Compound	Case	Functional	Remark	Energy of the initial state with respect to the neutral site plus free NH3 [eV]	Relative energy of the final state (zero: separated neutral site and NH3 gas molecule) [eV]
near-interface V_O at Si(001)/SiO2, interface model 3	0.9 Å into the Si from interface 1, total charge 0, reaction: among the atoms of Si-Si + NH3, a step that breaks N-H and forms Si-H	r2SCAN meta-GGA	one path at one site in one model; not checked against measurements	-0.32	-0.70
host Si-O bond close to the interface of an amorphous HfO2 film on amorphous SiO2	1.3 Å into the amorphous SiO2 from interface 1, total charge 0, reaction: among the atoms of Si-O + NH3, a step that breaks Hf-O, Hf-O, Si-O, Si-N and N-H and forms Si-N and O-H	RPBE	one path at one site in one model; may include a change elsewhere in the stack; not checked against measurements	0.96	1.38